Computed values

rhombohedral double perovskite Sr2CrOsO6 was studied in PBE+U, where its formation energy equals -2.41 eV per atom.

KFeTe2 (space group I-42d, #122) was studied in r²SCAN+rVV10, where its volume equals 34.1 Å³ per atom.

Sb4SeS5 (space group P1) was studied in r²SCAN+rVV10, where its magnetic moment equals 0.00 μB per atom.

CoAsS (space group Pmn21, #31) was studied in GGA-PBE, where its formation energy equals -0.46 eV per atom.

Within HSE, Zn2HfSe4 (space group Cccm, #66) is found to have a calculated least direct gap of 1.29 eV.

Within DD-r²SCANH with spin-orbit coupling, CaZnF4 (space group I41/a) is found to have a calculated band gap of 11.16 eV.

AlAsO3 (space group R-3, #148) was studied in r²SCAN+rVV10, where its shear modulus equals 38 GPa and its Young's modulus equals 92 GPa.

Within r²SCAN, Li4SiO4 (space group Cmcm) is found to have an electronic permittivity by r2SCAN of 2.61.

Within GGA-PBE, Heusler Co2VSi is found to have a largest atomic moment of 1.08 μB, a magnetisation of 0.76 T, a size of the spin polarisation at Fermi level of 82 % and a lead of parallel spins over the best other order of 46 meV per magnetic atom.

Y(OH)F2·H2O (space group Pnma, #62) was studied in r²SCAN+rVV10, where its density equals 3.76 g/cm³.

Within r²SCAN+U, NiVO3 (space group Cc, #9) is found to have a density of 5.31 g/cm³.

Lu2Rh3Ge (space group Cmcm, #63) was studied in r²SCAN, where its formation energy equals -0.93 eV per atom.

CdAs2 (space group I4122, #98) was studied in r²SCAN+rVV10, where its shear modulus equals 22 GPa and its Young's modulus equals 57 GPa.

Na2B2F7(BF4) (space group P1, #1) was studied in GGA-PBEsol, where its density equals 2.22 g/cm³.

Within r²SCAN, BaMg5Sb4 (space group P-3m1, #164) is found to have a magnetic moment of 0.00 μB per atom.

Within r²SCAN, VMnNi2Sb2 (space group I-42d, #122) is found to have a largest atomic moment of 3.97 μB, a magnetisation of 0.69 T, a size of the spin polarisation at Fermi level of 98 % and a lead of parallel spins over the best other order of 56 meV per magnetic atom.

Within r²SCAN, BaMg3Pt2 (space group P6/mmm, #191) is found to have a formation energy of -0.64 eV per atom.

BeRe2O8 (space group P-3m1, #164) was studied in r²SCAN+rVV10, where its magnetic moment equals 0.00 μB per atom.

NaFeCrO5 (space group C2/c, #15) was studied in r²SCAN, where its magnetic moment equals 0.00 μB per atom.

Zr3Be5Zn (space group P-62m, #189) was studied in r²SCAN, where its volume equals 14.2 Å³ per atom.

SrSnP2Se6 (space group P21, #4) was studied in r²SCAN, where its volume equals 27.2 Å³ per atom.

Within r²SCAN, NaMn2F5 (space group P-1) is found to have a calculated band gap of 2.75 eV.

Ti2NiAl7 (space group I4/mmm, #139) was studied in r²SCAN, where its formation energy equals -0.49 eV per atom.

VSbO4 (space group I41md) (start: r²SCAN) was studied in spin-polarised G0W0@r²SCAN, where its margin from the conduction edge up to the lowest empty d level by G0W0 from r2SCAN equals 0.56 eV.